| formula | symmetry | system | theory | remark | result | measured |
|---|---|---|---|---|---|---|
| TaRh | P4/mmm | on the lattice of TaPt | HSEsol | - | density of states within about 0.2 eV of the Fermi level 0.609 states/eV per atom; mean Fermi velocity 8.550 10⁵ m/s | - |
| rocksalt PbSe | - | shear strain of +3.6% between the [001] and [110] directions | HSE | - | theoretical smallest direct gap 0.761 eV; energy relative to the unstrained cell 2.260 meV/atom; shear stress 0.685 GPa | unstrained PbSe (rocksalt, Fm-3m): smallest direct gap = 0.29 eV (300 K) |
| InGa$_2$AlP$_4$ | Pm, monoclinic | - | HSE | - | theoretical band gap 2.0 eV | - |
| Ag$_6$Al | C2/m, monoclinic | - | GGA-PBEsol | - | energy of formation -0.1 eV per atom | - |
| Ta$_9$Sn$_2$Pb | C2/m, monoclinic | - | GGA-PBEsol | - | volume 18 Å³ per atom | - |
| Cd$_2$SiS$_4$ | I$\bar{4}$2m, tetragonal | - | HSE | - | theoretical smallest direct gap 3.651 eV | - |
| CaCdGe | P4/nmm | on the lattice of CaMgGe | PET-OMat-S (machine-learned potential) | without LO-TO splitting | top optical phonon 181 cm⁻¹ | - |
| ordered Cd$_{0.25}$Zn$_{0.75}$Se | P$\bar{4}$m2, tetragonal | biaxially strained by +1.5% in the (110) plane, cell otherwise fixed | GGA-PBEsol | - | lowest optical phonon at the zone centre (negative if imaginary) 45.62 cm⁻¹ | - |
| L10 VPt | - | under biaxial strain of +4.5% in the (100) plane | HSE12s | - | lowest optical phonon at the zone centre (negative if imaginary) 133.9 cm⁻¹ | - |
| TaCo$_2$As$_2$ | P$\bar{3}$m1, trigonal | fixed TaCo$_2$P$_2$ cell | HSE | - | lowest optical phonon at the zone centre (negative if imaginary) 181.8 cm⁻¹ | - |
| Sr2Ag2AsPO8 | Amm2 | - | vdW-DF-cx | - | theoretical band gap 1.6 eV | - |
| Cs$_2$MgCdAs$_2$ | P$\bar{4}$m2, tetragonal | - | GGA-PBEsol | doubtful | static permittivity 14 | - |